Computed values

Crystal  Space group  Case  Theory  ⁶⁹Ga quadrupole coupling constant [MHz]  Asymmetry parameter of the electric-field-gradient (EFG) tensor  Local spin population from Voronoi analysis [electrons]  s contribution to the site's PAW-sphere spin magnetisation [electrons]  Integrated p spin density inside the atomic PAW sphere [electrons]  Atomic d spin population ρ_d (PAW sphere) [electrons]
GaN  -  cadmium-indium pair (Cd_Ga–In_Ga), charge 0, spin 1/2, about Cs symmetry, nucleus: Ga with 4 N at 1.93 to 1.95 Å, 1.95 Å from the atom with the most spin, mean of 2 alike  HSE06  14.1  0.05  -0.005  -0.005  -0.007  0.007
beta-Ga2O3  C2/m  Nb on Ga's site, charge +1, spin 1/2, on the Ga site with 6 O at a mean 2.00 Å, about Cs symmetry, nucleus: Ga with 4 O at 1.82 to 1.85 Å, 3.35 Å from the atom with the most spin, mean of 2 alike  HSE06  16.4  0.23  0.005  0.003  0.003  0.001